Formula	Space group	Theory	Remark	Mean Fermi velocity ⟨v_F⟩ [10⁵ m/s]
Nb3In	P4/mmm	optB88-vdW	doubtful	3.010